Formula	Symmetry	System	Theory	Result
ZnCuRuMg	Pmmm	biaxially strained by +3.6% in the (001) plane	r²SCAN	longest distance from Zn to its first shell of neighbours 2.850 Å; strain normal to the (001) plane -3.195 %
Zn2NiIr2OsTa2	C222	at p = 15 GPa	r²SCAN	longest distance from Zn to its first shell of neighbours 2.924 Å; change in volume -5.123 %
orthorhombic copper zinc silicon selenide	-	biaxially strained by +2% in the (010) plane	HSE	longest distance from Zn to its first shell of neighbours 2.546 Å; strain normal to the (010) plane -1.561 %
ordered Hg0.2Zn0.8S0.6Se0.4	Imm2	biaxially strained by +1.2% in the (100) plane	HSE	longest distance from Zn to its first shell of neighbours 2.474 Å; strain normal to the (100) plane -0.888 %
zinc antimonate	C2/m	at p = 5 GPa	HSE	longest distance from Zn to its first shell of neighbours 1.986 Å; change in volume -4.043 %
Cd2Zn2Se3Te	C2	-1% biaxial strain in the (001) plane	HSE	longest distance from Zn to its first shell of neighbours 2.637 Å; strain normal to the (001) plane 1.030 %
Zn2La	Imma	-	GGA-PBEsol	longest distance from Zn to its first shell of neighbours 2.753 Å
NiPdZn10	Imm2	-	r²SCAN	longest distance from Zn to its first shell of neighbours 2.796 Å
Zn4CuAg	C2/m	biaxially strained by -3% in the (100) plane	r²SCAN	longest distance from Zn to its first shell of neighbours 2.986 Å; strain normal to the (100) plane 4.622 %
Rh3Zn	Imm2	-0.75% biaxial strain in the (100) plane	r²SCAN	longest distance from Zn to its first shell of neighbours 2.738 Å; strain normal to the (100) plane 0.618 %
ZnCd5S2Te4	Cm	biaxially strained by -1.5% in the (001) plane	HSE	longest distance from Zn to its first shell of neighbours 2.344 Å; strain normal to the (001) plane 1.181 %
Cu2ZnSiS4	Pmn21	+0.75% uniaxial strain along [001]	HSE	longest distance from Zn to its first shell of neighbours 2.383 Å
Cu3ZnAl2	Imma	-3.6% biaxial strain in the (001) plane	r²SCAN	longest distance from Zn to its first shell of neighbours 2.576 Å; strain normal to the (001) plane 2.510 %
C2H6Zn	P2_1/c	at p = 8 GPa	HSE06+D3	longest distance from Zn to its first shell of neighbours 1.922 Å; change in volume -30.66 %
ZnPdLa	Pnma	ε_[001] = -1%, uniaxial	r²SCAN	longest distance from Zn to its first shell of neighbours 2.751 Å; mean transverse strain 0.434 %
Al8Au2PdZnY4	Cm	ε_[001] = -3%, uniaxial	r²SCAN	longest distance from Zn to its first shell of neighbours 3.065 Å; mean transverse strain 0.767 %
ordered Zn4Al0.5Ga0.5	C2/m	biaxially strained by -0.5% in the (001) plane	r²SCAN	longest distance from Zn to its first shell of neighbours 2.839 Å; strain normal to the (001) plane 0.435 %
ZnAgSc2	Pmma	biaxially strained by +1% in the (001) plane	r²SCAN	longest distance from Zn to its first shell of neighbours 3.427 Å; strain normal to the (001) plane -0.663 %
AuZn5	P21/m	-0.75% biaxial strain in the (010) plane	r²SCAN	longest distance from Zn to its first shell of neighbours 2.996 Å; strain normal to the (010) plane 0.573 %
Sn2Zn2Sr3	Immm	-	r²SCAN	longest distance from Zn to its first shell of neighbours 2.691 Å
SnZnMn6	Pm	at p = 4 GPa	GGA-PBEsol	longest distance from Zn to its first shell of neighbours 2.688 Å; change in volume -2.830 %
Zn2Cd4MgTe7	Imm2	ε_[100] = -1%, uniaxial	r²SCAN	longest distance from Zn to its first shell of neighbours 2.689 Å; mean transverse strain 0.314 %
ordered Mg0.5Zn0.5O	C2/m	at p = 16 GPa	r²SCAN	longest distance from Zn to its first shell of neighbours 2.096 Å; change in volume -7.200 %
CuZn7	Fmmm	biaxially strained by -4.5% in the (010) plane	r²SCAN	longest distance from Zn to its first shell of neighbours 2.732 Å; strain normal to the (010) plane 4.287 %